Calculated properties

- La<sub>2</sub>SbS (R-3m): r2SCAN+rVV10 N(E<sub>F</sub>) 0.45 per eV per atom
- CaOs<sub>2</sub>P<sub>2</sub> (I4/mmm): r2SCAN N(E<sub>F</sub>) 0.26 per eV per atom
- Ni<sub>6</sub>IrPt (P4/mmm): r2SCAN N(E<sub>F</sub>) 1.30 per eV per atom
- Mg<sub>3</sub>MnCo<sub>8</sub> (R3m): r2SCAN N(E<sub>F</sub>) 0.65 per eV per atom
- Lu5Ga3 (P63/mcm): r2SCAN N(E<sub>F</sub>) 1.10 per eV per atom
- MgNi<sub>6</sub>Sn<sub>6</sub> (P6/mmm): r2SCAN N(E<sub>F</sub>) 0.50 per eV per atom
- Hf6C3ON2 (C2/m): r2SCAN N(E<sub>F</sub>) 0.22 per eV per atom
- Pb<sub>2</sub>CdOsO<sub>6</sub> (P2<sub>1</sub>/c): r2SCAN N(E<sub>F</sub>) 0.19 per eV per atom
- MgPd<sub>2</sub> (C2/m): r2SCAN N(E<sub>F</sub>) 0.31 per eV per atom
- Mn<sub>2</sub>Fe<sub>2</sub>IrPtAl<sub>2</sub> (P-4m2): r2SCAN N(E<sub>F</sub>) 0.41 per eV per atom
- Ca3PtAu (P21/c): r2SCAN N(E<sub>F</sub>) 0.50 per eV per atom
- TiPt<sub>5</sub>Al (P4/mmm): r2SCAN N(E<sub>F</sub>) 0.33 per eV per atom
- Pt<sub>5</sub>Cu<sub>4</sub>Al (P4/mmm): r2SCAN N(E<sub>F</sub>) 0.46 per eV per atom
- Ni<sub>5</sub>Pt (Cmmm): r2SCAN N(E<sub>F</sub>) 1.22 per eV per atom
- Nb<sub>6</sub>CoAs<sub>2</sub> (P-62m): r2SCAN N(E<sub>F</sub>) 0.83 per eV per atom
- V2SeS3 (Pm): r2SCAN+rVV10 N(E<sub>F</sub>) 0.24 per eV per atom
- TiFeCuAl (F-43m): r2SCAN N(E<sub>F</sub>) 0.60 per eV per atom
- VFe2Pt (P4/mmm): r2SCAN N(E<sub>F</sub>) 0.61 per eV per atom
- cubic Laves phase SrIr<sub>2</sub>: r2SCAN N(E<sub>F</sub>) 0.63 per eV per atom
- K<sub>2</sub>CuTe<sub>2</sub> (C2/m): r2SCAN+rVV10 N(E<sub>F</sub>) 0.28 per eV per atom
- Sc<sub>2</sub>NiZn<sub>16</sub> (R3m): r2SCAN N(E<sub>F</sub>) 0.37 per eV per atom
- UIr<sub>2</sub> (Fd-3m): r2SCAN N(E<sub>F</sub>) 1.34 per eV per atom
- ZrTaIr<sub>6</sub> (P4/mmm): r2SCAN N(E<sub>F</sub>) 0.44 per eV per atom
- Mo3Rh5 (Cmmm): r2SCAN N(E<sub>F</sub>) 0.77 per eV per atom
- Co<sub>3</sub>Ni<sub>2</sub>Pt<sub>2</sub> (C2/m): r2SCAN N(E<sub>F</sub>) 0.84 per eV per atom
- Pt6Zn5Ge (Immm): r2SCAN N(E<sub>F</sub>) 0.26 per eV per atom
- ScMnRhSi2 (I-4m2): r2SCAN N(E<sub>F</sub>) 0.33 per eV per atom
- Y4Si7 (C2/m): r2SCAN N(E<sub>F</sub>) 0.44 per eV per atom
- Rh (Fm-3m): r2SCAN N(E<sub>F</sub>) 1.24 per eV per atom
- Ca<sub>2</sub>PdAg<sub>3</sub> (Cm): r2SCAN N(E<sub>F</sub>) 0.34 per eV per atom
- MgTaRhIr (F-43m): r2SCAN N(E<sub>F</sub>) 0.72 per eV per atom
- Mg3RuIr2Sn3 (P-62m): r2SCAN N(E<sub>F</sub>) 0.48 per eV per atom